Computed values

compound, space group, case, theory, remark, result
SnHf2SiO8, Immm, -, PBEsol, -, theoretical Eg (direct) 2.040 eV
CaCu2Cl4, P-42m, -, PBEsol, -, heat of formation -1.21 eV atom⁻¹
Cu3Ge, I4/mmm, -, MACE-MPA-0 (machine-learned potential), -, volume per atom 12.9 A^3/atom
Ag2Zr, I4/mmm, cell parameters taken from YAg2, PBEsol, without LO-TO splitting, highest phonon wavenumber at q = 0 (without LO–TO splitting) 153 1/cm
BaRh3Sn2, P6/mmm, -, SevenNet-0 (machine-learned potential), -, incompressibility 93 GPa
Ca2ScIO6, R3, -, LC-ωPBE, -, volume per atom 13.2 A^3/atom
KCl2F, P4/mmm, -, r2SCAN, -, heat of formation -1.53 eV atom⁻¹
WTi3C4, I4/mmm, -, mBEEF, -, theoretical band gap 0.00 eV